Computed values

Compound & Space group & Case & Theory & Remark & Conduction-band effective mass [mₑ] \\
\hline
C$_3$NH$_5$Br & - & nanosheet & HSE06 & doubtful: two programs disagree under PBEsol & 7.09 \\
C$_8$H$_8$N$_{18}$O$_8$ & No. 2 & biaxially strained by -1% in the (001) plane & HSE06+D3 & - & 8.73 \\
LiAgIn2Se4 & I-4 & - & TASK & - & 0.23 \\
Rb$_2$PbCl$_4$ & No. 12 & - & PBEsol & - & 0.76 \\
KGaTe$_2$ & No. 66 & - & HSE06 & - & 0.91 \\
baddeleyite-type TaNO & - & P = 20 GPa & r2SCAN & - & 0.72 \\
C₁₂H₈AuN₅O₃ & C2 & -1.5% biaxial strain in the (001) plane & r2SCAN+D4+SOC & - & 2.29 \\
Mg$_2$As$_2$O$_7$ & No. 2 & - & PBEsol & - & 0.41 \\
C$_5$H$_5$NO$_3$ & No. 2 & - & rVV10 & doubtful & 3.12 \\
C$_{20}$H$_{10}$I$_8$O$_4$ & No. 2 & - & TASK & doubtful & 2.98 \\
LiCd$_2$InSe$_4$ & No. 121 & biaxially strained by -3% in the (001) plane & r2SCAN & - & 0.17 \\
monoclinic O₈P₂SrTi & No. 15 & - & PBEsol & doubtful & 2.82 \\
Li$_3$SbSSe$_3$ & No. 160 & - & HSE06 & - & 0.62 \\
C$_{22}$H$_{12}$Se$_2$ & No. 1 & - & mTASK & doubtful & 3.20 \\
LuTaO4 & I41/amd & - & PBEsol & - & 0.52 \\
SrPtCl6 & R-3m & - & HSE06+D3 & doubtful: it relaxed to a cell whose proportions differ from the given one's by over 8% & 0.43 \\